Computed values

Within PBEsol on HSE06 geometries, tantalum replacing hafnium (Ta_Hf) in o-hafnia in Pca21, No. 29 (charge 0, spin 1/2, about C1 symmetry, nucleus: Ta with 7 O at 2.02 to 2.25 Å, part of the defect and with the most spin) (remark: transition-metal guests' couplings missed their lab check; much of the isotropic part may be the PAW potential's error; the PAW potential made test molecules' isotropic parts too large; the electron may be partly the host's own; the orbital term is left out, and may be large; the isotropic part lacks core polarization) is found to have an isotropic hyperfine coupling constant of ¹⁸¹Ta of -276 MHz.